DFT results

Within DFT-r2SCAN, Sr<sub>3</sub>Fe(CN)<sub>3</sub> in P-3 is found to have an average atomic basin volume of strontium from Bader analysis of 19.1 Å3, an average atomic basin volume of iron from Bader analysis of 20.2 Å3, an average atomic basin volume of carbon from Bader analysis of 12.2 Å3 and an average atomic basin volume of nitrogen from Bader analysis of 20.4 Å3.
Within r2SCAN+U, Ba<sub>2</sub>CoSbO<sub>6</sub> in C2/m is found to have an average atomic basin volume of barium from Bader analysis of 22.1 Å3, an average atomic basin volume of cobalt from Bader analysis of 7.5 Å3, an average atomic basin volume of antimony from Bader analysis of 8.8 Å3 and an average atomic basin volume of oxygen from Bader analysis of 12.9 Å3.
Within DFT-r2SCAN, CeAgCd<sub>2</sub> in Fm-3m is found to have an average atomic basin volume of cerium from Bader analysis of 22.1 Å3, an average atomic basin volume of silver from Bader analysis of 23.8 Å3 and an average atomic basin volume of cadmium from Bader analysis of 23.8 Å3.
Within DFT-r2SCAN, Na<sub>3</sub>MnV<sub>3</sub>S<sub>8</sub> in R-3m is found to have an average atomic basin volume of sodium from Bader analysis of 9.1 Å3, an average atomic basin volume of manganese from Bader analysis of 9.3 Å3, an average atomic basin volume of vanadium from Bader analysis of 9.7 Å3 and an average atomic basin volume of sulfur from Bader analysis of 27.2 Å3.
BaFeB in P4/nmm was studied in r2SCAN+rVV10, where its average atomic basin volume of barium from Bader analysis equals 38.8 Å3, its average atomic basin volume of iron from Bader analysis equals 12.2 Å3 and its average atomic basin volume of boron from Bader analysis equals 15.4 Å3.
Ag<sub>3</sub>CoF<sub>7</sub> in P1 was studied in r2SCAN+U, where its average atomic basin volume of silver from Bader analysis equals 17.9 Å3, its average atomic basin volume of cobalt from Bader analysis equals 7.3 Å3 and its average atomic basin volume of fluorine from Bader analysis equals 12.8 Å3.
La<sub>5</sub>Ni in Cmcm was studied in DFT-r2SCAN, where its average atomic basin volume of lanthanum from Bader analysis equals 34.3 Å3 and its average atomic basin volume of nickel from Bader analysis equals 25.0 Å3.
MgCoFeO4 in P4122 was studied in r2SCAN+U, where its average atomic basin volume of magnesium from Bader analysis equals 5.2 Å3, its average atomic basin volume of cobalt from Bader analysis equals 7.3 Å3, its average atomic basin volume of iron from Bader analysis equals 7.5 Å3 and its average atomic basin volume of oxygen from Bader analysis equals 12.8 Å3.
Rb4Ce3PuTe8 in R-3m was studied in r2SCAN+rVV10, where its average atomic basin volume of rubidium from Bader analysis equals 30.1 Å3, its average atomic basin volume of cerium from Bader analysis equals 23.1 Å3, its average atomic basin volume of plutonium from Bader analysis equals 23.9 Å3 and its average atomic basin volume of tellurium from Bader analysis equals 52.2 Å3.
CoAu<sub>8</sub> in I4/mmm was studied in DFT-r2SCAN, where its average atomic basin volume of cobalt from Bader analysis equals 11.4 Å3 and its average atomic basin volume of gold from Bader analysis equals 17.7 Å3.
Ce3NiGe2 in Pnma was studied in DFT-r2SCAN, where its average atomic basin volume of cerium from Bader analysis equals 24.0 Å3, its average atomic basin volume of nickel from Bader analysis equals 17.8 Å3 and its average atomic basin volume of germanium from Bader analysis equals 28.7 Å3.
Within r2SCAN+rVV10, C<sub>4</sub>H<sub>8</sub>Cl<sub>2</sub>CoO<sub>2</sub> in C2/c is found to have an average atomic basin volume of cobalt from Bader analysis of 10.1 Å3, an average atomic basin volume of hydrogen from Bader analysis of 6.2 Å3, an average atomic basin volume of carbon from Bader analysis of 7.4 Å3, an average atomic basin volume of oxygen from Bader analysis of 10.6 Å3 and an average atomic basin volume of chlorine from Bader analysis of 29.6 Å3.
FeVSe<sub>3</sub> in P2<sub>1</sub> was studied in r2SCAN+rVV10, where its average atomic basin volume of iron from Bader analysis equals 12.7 Å3, its average atomic basin volume of vanadium from Bader analysis equals 10.4 Å3 and its average atomic basin volume of selenium from Bader analysis equals 28.0 Å3.
CeMg<sub>12</sub> in I4/mmm was studied in DFT-r2SCAN, where its average atomic basin volume of cerium from Bader analysis equals 29.7 Å3 and its average atomic basin volume of magnesium from Bader analysis equals 17.0 Å3.
Ba<sub>3</sub>NiO<sub>4</sub> in R-3 was studied in r2SCAN+U, where its average atomic basin volume of barium from Bader analysis equals 23.7 Å3, its average atomic basin volume of nickel from Bader analysis equals 14.6 Å3 and its average atomic basin volume of oxygen from Bader analysis equals 15.7 Å3.